Simulation summary

- BaAl2SiSe6 (P1, triclinic): DFT (LDA) calculated energy gap 2.0 eV
- HfAu6Ga (P4/mmm, tetragonal): MS0 calculated energy gap 0.0 eV
- Ra2LaSbO6 (R-3): DFT-HSE06 calculated energy gap 5.6 eV
- HfSn2Se6 (P-3m1, trigonal): DSH calculated energy gap 1.3 eV